First-principles data

Crystal, Space group, Case, Functional, Remark, Result
intermetallic TaAg2In, P4mm, with the lattice vectors of ZrAg2In, MS1, -, density of states within about 0.2 eV of the Fermi level 0.473 states/eV per atom; mean Fermi velocity 5.498 10⁵ m/s
BaBe2Sb2, I4/mmm, -, r²SCAN, -, density of states within about 0.2 eV of the Fermi level 0.043 states/eV per atom
TaCo2B2, I4/mmm, "-2.25% biaxial strain in the (110) plane, other dimensions held", LDA, -, density of states within about 0.2 eV of the Fermi level 0.546 states/eV per atom
Cu2ZrP2, P-3m1, on the lattice of Cu2ZrAs2, LDA, -, density of states within about 0.2 eV of the Fermi level 0.152 states/eV per atom
Gd3ScO (gadolinium scandium oxide), Pm-3m, -, AM05+U, not the ground state, density of states within about 0.2 eV of the Fermi level 0.942 states/eV per atom; spin polarisation near the Fermi level -15.28 %; shear modulus (Hill average) 39.47 GPa; Young's modulus (Hill average) 99.14 GPa; elastic constant C11 102.8 GPa; elastic constant C12 50.12 GPa
SrGa3Si (strontium gallium silicide), I4mm, with the lattice vectors of SrAl3Si, PBEsol+D3(BJ), doubtful, density of states within about 0.2 eV of the Fermi level 0.350 states/eV per atom
intermetallic CuAg2Pd, I4/mmm, -, TM, -, density of states within about 0.2 eV of the Fermi level 0.303 states/eV per atom
intermetallic CdZr2Au3, P4/mmm, -, HSE, -, density of states within about 0.2 eV of the Fermi level 0.547 states/eV per atom
ordered SrAgSi0.5Ge0.5, P4mm, -, r²SCAN, -, density of states within about 0.2 eV of the Fermi level 0.543 states/eV per atom; Drude plasma energy (along c) 1.678 eV
WSi3C4, Amm2, -4.5% (001) biaxial strain, LDA, -, density of states within about 0.2 eV of the Fermi level 0.224 states/eV per atom
NiSi2 (nickel silicide), P4/mmm, -, WC, -, density of states within about 0.2 eV of the Fermi level 0.372 states/eV per atom; mean Fermi velocity 6.429 10⁵ m/s
Ba3PdAs4 (barium palladium arsenide), Immm, -, BEEF-vdW, -, density of states within about 0.2 eV of the Fermi level 0.325 states/eV per atom
CaZnCN, P4/nmm, -, HISS, -, density of states within about 0.2 eV of the Fermi level 0.182 states/eV per atom
SrZnCuGe2 (strontium zinc copper germanide), I-4m2, -, HSE, -, density of states within about 0.2 eV of the Fermi level 0.179 states/eV per atom; shear modulus (Hill average) 49.67 GPa; Young's modulus (Hill average) 119.8 GPa; elastic constant C11 136.6 GPa; elastic constant C12 24.58 GPa; elastic constant C13 39.59 GPa
YNiZnSi2, I-4m2, -, LDA, -, density of states within about 0.2 eV of the Fermi level 0.234 states/eV per atom
ordered ScAl0.25Ga0.75, Cm, under an applied pressure of 10 GPa, LDA, -, density of states within about 0.2 eV of the Fermi level 1.029 states/eV per atom